Simulation summary

- monoclinic WHfO4 in Pc, +0.5% biaxial strain in the (001) plane: MACE-MPA-0 (machine-learned potential) volume 11.8 A^3/atom
- rhombohedral GaLuO3 in R3c: DFT (LDA) direction-averaged hole mass mh (harmonic mean) 4.000 m0, Hill-averaged shear modulus GH 72.65 GPa, Young's modulus (Voigt–Reuss–Hill average) 190.7 GPa, second-order elastic constant C11 336.4 GPa, second-order elastic constant C12 183.9 GPa
- monoclinic ordered Zr0.5Ti0.5Si2 in C2/m, -0.8% biaxial strain in the (100) plane: DFT-PBEsol volume 15.0 A^3/atom
- orthorhombic VTiP2 in Imm2: DFT-PBEsol calculated energy gap 0.00 eV
- orthorhombic TiZrSrBaO6 in Pmm2, -2.4% uniaxial strain along [001]: DFT-PBEsol first-shell O bond distance (max.) 2.063 angstrom, mean ε_trans 0.655 %
- IrNiCu2 in P4mm: DFT-PBEsol volume 11.9 A^3/atom
- stannous selenide, isolated sheet: DFT-PBE (remark: without LO-TO splitting) highest phonon wavenumber at q = 0 (without LO–TO splitting) 154 1/cm
- monoclinic GaInSc2Cd2O8 in C2/m, -3% biaxial strain in the (010) plane, other dimensions held: SCAN direction-averaged hole mass mh (harmonic mean) 1.458 m0